First-principles data

| formula | symmetry | case | functional | remark | result |
|---|---|---|---|---|---|
| L21 SnNi2Mg | - | grain-boundary-free, perfectly rough surfaces (p = 0), orientationally averaged | RPBE + a Boltzmann size-effect model | not checked against measurements; its bulk resistivity comes from a calculation that missed its lab check | resistivity at 295 K for a film thickness of 5 nm 18.8 μΩ-cm; resistivity at 295 K for a film thickness of 10 nm 14.5 μΩ-cm; resistivity at 295 K for a film thickness of 20 nm 12.2 μΩ-cm; resistivity at 295 K for a film thickness of 50 nm 10.7 μΩ-cm |
| Rh3Y2Ge | R-3m | (10-11)-oriented single crystal, current in the (10-11) plane at 90° to [01-1-1], completely diffuse boundary scattering at the surfaces | r²SCAN + a Boltzmann size-effect model | not checked against measurements; its bulk resistivity comes from a calculation that missed its lab check | resistivity at 295 K for a film thickness of 5 nm 52.7 μΩ-cm; resistivity at 295 K for a film thickness of 10 nm 43.0 μΩ-cm; resistivity at 295 K for a film thickness of 20 nm 38.1 μΩ-cm |
| PtLa | Cmcm | single-crystalline, (111) top surface, I ∥ [1-10], specularity parameter p = 0 at all surfaces | r²SCAN + a Boltzmann size-effect model | not checked against measurements; its bulk resistivity comes from a calculation that missed its lab check | resistivity at 295 K for a film thickness of 5 nm 41.2 μΩ-cm; resistivity at 295 K for a film thickness of 10 nm 32.6 μΩ-cm; resistivity at 295 K for a film thickness of 20 nm 28.2 μΩ-cm |
| hexagonal TaSi2 | - | single-crystalline, (0001) top surface, I ∥ [11-20], specularity parameter p = 0 at all surfaces | r²SCAN + a Boltzmann size-effect model | not checked against measurements; its bulk resistivity comes from a calculation that missed its lab check | resistivity at 295 K for a film thickness of 5 nm 49.8 μΩ-cm; resistivity at 295 K for a film thickness of 10 nm 43.7 μΩ-cm; resistivity at 295 K for a film thickness of 20 nm 40.5 μΩ-cm |
| L12 Rh3Ti | - | single-crystalline, (001) top surface, I ∥ [100], specularity parameter p = 0 at all surfaces | r²SCAN + a Boltzmann size-effect model | not checked against measurements; its bulk resistivity comes from a calculation that missed its lab check | resistivity at 295 K for a film thickness of 5 nm 19.0 μΩ-cm; resistivity at 295 K for a film thickness of 10 nm 15.5 μΩ-cm; resistivity at 295 K for a film thickness of 20 nm 13.7 μΩ-cm |
| hexagonal close-packed Pb | - | grain-boundary-free, perfectly rough surfaces (p = 0), orientationally averaged | RPBE + a Boltzmann size-effect model | the phonons aren't converged; the lattice has imaginary phonons at 295 K in one or more functionals | resistivity at 295 K for a film thickness of 5 nm 33.6 μΩ-cm; resistivity at 295 K for a film thickness of 10 nm 28.7 μΩ-cm; resistivity at 295 K for a film thickness of 20 nm 26.3 μΩ-cm; resistivity at 295 K for a film thickness of 50 nm 25.0 μΩ-cm |
| Cu2TiAl | Fm-3m | (110) top surface, current in that plane and perpendicular to [1-10], single crystal with fully diffuse surfaces | r²SCAN + a Boltzmann size-effect model | not checked against measurements; its bulk resistivity comes from a calculation that missed its lab check | resistivity at 295 K for a film thickness of 5 nm 22.6 μΩ-cm; resistivity at 295 K for a film thickness of 10 nm 19.3 μΩ-cm; resistivity at 295 K for a film thickness of 20 nm 17.4 μΩ-cm |
| TiNi2Cu | Pmmn | (101) top surface, current in that plane and perpendicular to [010], single crystal with fully diffuse surfaces, with the a axis shorter than b | r²SCAN + a Boltzmann size-effect model | not checked against measurements; its bulk resistivity comes from a calculation that missed its lab check | resistivity at 295 K for a film thickness of 5 nm 35.9 μΩ-cm; resistivity at 295 K for a film thickness of 10 nm 27.7 μΩ-cm; resistivity at 295 K for a film thickness of 20 nm 23.5 μΩ-cm |
| fcc Ir | Fm-3m | (110)-oriented single crystal, current in the (110) plane at 90° to [1-10], completely diffuse boundary scattering at the surfaces | r²SCAN + a Boltzmann size-effect model | - | resistivity at 295 K for a film thickness of 5 nm 9.55 μΩ-cm; resistivity at 295 K for a film thickness of 10 nm 7.02 μΩ-cm; resistivity at 295 K for a film thickness of 20 nm 5.75 μΩ-cm |
| CrB-type CaSi | - | grain-boundary-free, perfectly rough surfaces (p = 0), orientationally averaged | RPBE + a Boltzmann size-effect model | not checked against measurements; its bulk resistivity comes from a calculation that missed its lab check | resistivity at 295 K for a film thickness of 5 nm 75.4 μΩ-cm; resistivity at 295 K for a film thickness of 10 nm 58.8 μΩ-cm; resistivity at 295 K for a film thickness of 20 nm 49.9 μΩ-cm; resistivity at 295 K for a film thickness of 50 nm 44.7 μΩ-cm |
| NiAs-type RhTe | - | (11-20)-oriented single crystal, current in the (11-20) plane at 90° to [0001], completely diffuse boundary scattering at the surfaces | r²SCAN + a Boltzmann size-effect model | not checked against measurements; its bulk resistivity comes from a calculation that missed its lab check | resistivity at 295 K for a film thickness of 5 nm 40.2 μΩ-cm; resistivity at 295 K for a film thickness of 10 nm 33.8 μΩ-cm; resistivity at 295 K for a film thickness of 20 nm 30.7 μΩ-cm |
| SnNb2C MAX phase | - | (10-10)-oriented single crystal, current in the (10-10) plane at 90° to [-12-10], completely diffuse boundary scattering at the surfaces | r²SCAN + a Boltzmann size-effect model | not checked against measurements; its bulk resistivity comes from a calculation that missed its lab check | resistivity at 295 K for a film thickness of 5 nm 49.9 μΩ-cm; resistivity at 295 K for a film thickness of 10 nm 40.1 μΩ-cm; resistivity at 295 K for a film thickness of 20 nm 35.0 μΩ-cm |